Computed values

Nb₃RuMo₄ (P4/mmm) by HISS => calculated electronic band gap 0.00 eV
Al₈CoPtNi₂ (C2/m) by PET-OMat-S (machine-learned potential) (remark: doubtful: the cell and its end members may not have kept one structure) => ΔH_mix relative to Al₄PtNi (Cmmm) and Al₄CoNi (Cmmm) 33.39 meV atom⁻¹